With rSCAN, we obtain for the (11-20) surface of wurtzite beryllium selenide (d_slab = 11.0 Å) an ionization potential (IP) of 6.39 eV.
With HSE06 hybrid DFT, we obtain for the (001) surface of germanium (film thickness: 10.1 Å, termination: H) an ionization potential (IP) of 5.11 eV.